Zr4Ge3Sn [P3m1], under +2.4% of biaxial strain in the (0001) plane (on the ordered crystal's own axes) by DFT-PBEsol => lattice parameter a 3.654 Å, lattice constant c 15.15 Å